DFT results

## Hf2In (P63/mmc), (10-11) surface
r²SCAN results
specific surface energy: 1.6 J/m^2

## Hf3Nb2Si3 (P63/mcm), (10-10) surface
r²SCAN results
specific surface energy: 2.4 J/m^2

## Rb2Ta2WTeO12 (C2/m), (10-1) surface
r²SCAN results
specific surface energy: 1.1 J/m^2

## RbAlAs2S5 (P1), (001) surface
r²SCAN results
remark: may be polar
specific surface energy: 0.5 J/m^2